First-principles data

reaction Ru(acac)2(CO)2* → Ru(CH3C(O)CHC(CH2)O)(acac)(CO)2* + H* on Ru(0001) precovered with 13.2 Al per nm², 1.59 nm² cell, acac: acetylacetonate | rev-vdW-DF2 (remark: this method missed its lab check on clean surfaces' barriers; the surface itself rearranges; the search may have missed a lower arrangement of the layer) | activation barrier from the adsorbed reactant 1.46 eV